DFT results

Task: estimate the HSE06 on r2SCAN geometries result for an O atom (bonded to 1 In and 3 Zn; 3.66 Å from the defect) at an O vacancy holding one H (charge -1; as H on metal; the missing O was bonded to 1 In, 1 Ga and 1 Zn; nearest metals Zn at 1.5 Å, Ga at 1.9 Å, In at 2.2 Å, Zn at 2.7 Å and In at 3.1 Å) in reduced-density amorphous InGaZnO4 (ρ = 5.24 g cm⁻³) (remark: such values missed their lab check; a learned potential made the glass; metals trap two of the electrons, and in HSE06 such forms are almost never as stable as charge +1).
Answer: C_Q(¹⁷O) 2.66 MHz